Calculated properties

Calculations on hexagonal Mg₂Cu₃Si (P6₃/mmc, #194) with DFT (r2SCAN) yield a total magnetic moment per atom of 0.00 μB per atom. Calculations on rhombohedral AlZr₃O₃N₃ (R3̄, #148) with DFT (r2SCAN) yield a total magnetic moment per atom of 0.00 μB per atom. With r2SCAN+rVV10, we obtain for tetragonal PdClF (I4₁, #80) a total magnetic moment per atom of 0.00 μB per atom. Calculations on tetragonal YRe₂Os₂B₄ (P4̄, #81) with DFT-PBE yield a total magnetic moment per atom of 0.00 μB per atom. With DFT (r2SCAN), we obtain for monoclinic GaO(OH) (Cm, #8) a total magnetic moment per atom of 0.00 μB per atom. Calculations on trigonal MnIr₃Al₂ (P3̄m1, #164) with DFT (r2SCAN) yield a total magnetic moment per atom of 0.00 μB per atom. With r2SCAN+U+rVV10, we obtain for monoclinic FeWCl₆ (Cc, #9) a total magnetic moment per atom of 0.25 μB per atom. With r2SCANh, we obtain for orthorhombic KCuO₂ (Cmcm, #63) a total magnetic moment per atom of 0.00 μB per atom. Calculations on tetragonal NiCoO₂ (P4/mmm, #123) with r2SCAN+U yield a total magnetic moment per atom of 0.00 μB per atom. Calculations on cubic SrB₆ (Pm3̄m, #221) with DFT-PBE yield a total magnetic moment per atom of 0.00 μB per atom. Calculations on orthorhombic HBO₂ (P2₁2₁2₁, #19) with DFT (r2SCAN) yield a total magnetic moment per atom of 0.00 μB per atom. With r2SCAN+U, we obtain for rhombohedral Sr₃MgCoO₆ (R3̄c, #167) a total magnetic moment per atom of 0.00 μB per atom. Calculations on Na9Sm6NbO16 (P-42m) with hybrid DFT (HSE06) (remark: 4f moments left out) yield a total magnetic moment per atom of 0.00 μB per atom. Calculations on cubic K₂PbCl₆ (Fm3̄m, #225) with HSEsol yield a total magnetic moment per atom of 0.00 μB per atom. With HSEsol, we obtain for CsAuTe (I4/mmm) a total magnetic moment per atom of 0.00 μB per atom. Calculations on orthorhombic SiS₂ (F222, #22) with r2SCANh yield a total magnetic moment per atom of 0.00 μB per atom. Calculations on Li2SiS3 (Cc) with DFT-PBEsol yield a total magnetic moment per atom of 0.00 μB per atom. Calculations on CsTaSe3 (P63/mmc) with DFT (r2SCAN) yield a total magnetic moment per atom of 0.00 μB per atom. Calculations on monoclinic Pd(NO₃)₂ (P2₁/c, #14) with r2SCAN+rVV10 yield a total magnetic moment per atom of 0.00 μB per atom. Calculations on tetragonal ErS₂ (I4/mcm, #140) with DFT (r2SCAN) (remark: 4f moments left out; the magnetic order is undecided) yield a total magnetic moment per atom of 0.08 μB per atom. With r2SCANh, we obtain for Li4SiS4 (I-42m) a total magnetic moment per atom of 0.00 μB per atom. Calculations on GdHfIr2 (Fm-3m) with DFT (r2SCAN) yield a total magnetic moment per atom of 1.73 μB per atom. Calculations on triclinic Li₅Tl₃Br₁₂ (P1, #1) with r2SCAN+rVV10 yield a total magnetic moment per atom of 0.00 μB per atom. With r2SCAN+U, we obtain for La2MnFeO6 (R-3) a total magnetic moment per atom of 0.70 μB per atom.